Computed values

r²SCAN+rVV10 predicts that GaNi3Y3 in Cmcm has a mean atomic volume of 19 Å³ per atom.
r²SCAN predicts that Sc2Hg4O5 in C2/m has a mean atomic volume of 17 Å³ per atom.
r²SCAN predicts that MgBiTe2I in C2/m has a mean atomic volume of 34 Å³ per atom.
r²SCAN gives As8O11 in P-1 a mean atomic volume of 17 Å³ per atom.